First-principles data

rev-vdW-DF2//r2SCAN+rVV10 gives the reaction O-H* + SiPh(OMe)3 → O-SiPh(OMe)2* + MeOH (SiPh(OMe)3 = trimethoxy(phenyl)silane) on amorphous SiO2 with 4.1 OH per nm² (1.45 nm² cell) (remark: r2SCAN+rVV10 missed its lab check on barriers; one patch of a glass that a learned potential made; the slab has a lower form) an activation barrier (from the adsorbed state) of 1.34 eV and a transition-state energy (relative to the separated reactants) of -0.04 eV.
HSE06-D3(BJ)//r2SCAN+rVV10 with a ωB97M-V cluster correction predicts that the etch step (*Si)3Si• + CH3F(g) → (*Si)3SiF + CH3(g) (the dangling bond taking F from CH3F) on H-covered Si(111) with one adatom bound to each topmost Si (supercell cross-section 1.15 nm²) (remark: r2SCAN+rVV10 missed its lab check on barriers; semilocal DFT tends to lower or remove radicals' barriers) has an activation barrier (from the adsorbed state) of 0.99 eV, a transition-state energy (relative to the separated reactants) of 0.85 eV, a reverse barrier (from the adsorbed products) of 1.91 eV and an overall barrier (largest rise from any state to a later one, desorption included) of 0.99 eV.
HSE06-D3(BJ)//r2SCAN+rVV10 gives the reaction HfCp(OMe)3 → Hf(C5H5)(OMe)2* + OMe* (HfCp(OMe)3 = (cyclopentadienyl)trimethoxohafnium) on non-crystalline HfO$_{2}$ with 6.7 surface OH groups per square nanometer (simulation cell cross-section 1.19 nm²) (remark: r2SCAN+rVV10 missed its lab check on barriers; a lower path may exist; one patch of a glass that a learned potential made) an activation barrier (from the adsorbed state) of 1.31 eV and a transition-state energy (relative to the separated reactants) of -1.48 eV.
r2SCAN+rVV10 predicts that the etch step F2(g) → F (on a further Si) + F (on the site's own Si and its neighbour Ge), with the surface's Si-Ge parted (the first reaction of F2 near the Si-Si back bond of (*Ge)(*GeF)(*Si)SiF) on Si0.5Ge0.5(100)-(2×1), with one F on each dimer atom (at a site with one Si that starts bonded to F at 1.59, Si at 2.35, Ge at 2.39 and Ge at 2.47 Å, 1.22 nm² cell) (remark: this method missed its lab check on barriers; another bond may react more easily; one random arrangement of the alloy; the saddle may be that of another motion) has an activation barrier (from the adsorbed state) of 0.09 eV, a transition-state energy (relative to the separated reactants) of -0.16 eV, a reverse barrier of 6.65 eV and an overall barrier (largest rise from any state to a later one) of 0.09 eV.
r2SCAN+rVV10 predicts that the etch step (*N)Si(OH)3 + H2O(g) → *NH + Si(OH)4(g) (H2O breaking the last Si-N back bond; once the site has reacted with 2 H2O) on β-Si$_{3}$N$_{4}$(0001) with a NH$_{2}$ coverage of 6.0 nm⁻² and a NH coverage of 6.0 nm⁻² (1.50 nm^2 surface supercell) (remark: this method missed its lab check on barriers) has an activation barrier (from the adsorbed state) of 1.70 eV, a transition-state energy (relative to the separated reactants) of 1.11 eV and a reverse barrier (from the adsorbed products) of 2.43 eV.
r2SCAN+rVV10 gives the reaction [C4H12NSi]H* + Hf(NMe2)4 → [C4H12NSi]Hf(NMe2)3* + HNMe2 (Hf(NMe2)4 = tetrakis(dimethylamido)hafnium) at a full inhibitor layer of bis(dimethylamino)dimethylsilane (bound by SiMe2(NMe2)2 + 2 H* → SiC4H13N* + C2H7N; 2.0 per nm²) on amorphous WO$_{3}$ with 4.1 OH/nm² (model of the native oxide on W) (simulation cell cross-section 1.46 nm²) (remark: not checked against measurements; a structure isn't fully relaxed; from a constrained structure, not a true saddle; one patch of a glass that a learned potential made; the reference layer relaxed to a lower form) an activation barrier (from the adsorbed state) of 1.19 eV.
optB88-vdW//r2SCAN+rVV10 predicts that the reaction SiMe3(NMe2) → SiMe3* + NMe2* (SiMe3(NMe2) = (dimethylamino)trimethylsilane) on bare Cu(100) (1.01 nm² cell) (remark: r2SCAN+rVV10 missed its lab check on barriers; a lower path may exist) has an activation barrier (from the adsorbed state) of 1.82 eV and a transition-state energy (relative to the separated reactants) of 0.92 eV.
r2SCAN+rVV10 predicts that the reaction Al-O + H2 → Al-H + H-O of one molecule with one Al-O bond in amorphous Al2O3 (at one 1.83 Å bond picked as typical, with the attacked Al bonded to 5 O, and the leaving O to 3 Al at angles of 98° and 107° to the bond) (remark: barely checked against measurements; a learned potential made the glass; probably about 0.2 eV too low, to judge by coupled cluster on molecules; the search is unsure in glasses with a metal; includes the molecule's move from another atom, where it may react more easily) has an activation barrier (from the molecule's lowest state beside the bond) of 1.45 eV.
RPBE//r2SCAN+rVV10 gives the etch step *Mo + *O → MoO(g) (the Mo is an adatom, and takes O from the terrace) on Mo(110) with 0.9 O/nm² on the terrace (1.12 nm^2 surface supercell) (remark: not checked against measurements; a higher saddle may lie on the way) an activation barrier of 0.94 eV and a reverse barrier (from the adsorbed products) of 0.45 eV.
HSE06-D3(BJ)//r2SCAN+rVV10 gives the etch step (*Ge)2(*GeH)GeH + H2O(g) + NH3(g) → (*Ge)2(*GeH)Ge(OH) + H2(g) + NH3(g) (H2O replacing H, with NH3 as the proton's relay) on Ge(100)-(2×1), with one H on each dimer atom (1.28 nm² cell) (remark: r2SCAN+rVV10 missed its lab check on barriers) an activation barrier (from the adsorbed state) of 1.54 eV, a transition-state energy (relative to the separated reactants) of 0.86 eV, a reverse barrier (from the adsorbed products) of 1.21 eV and an overall barrier (largest rise from any state to a later one, desorption included) of 1.54 eV.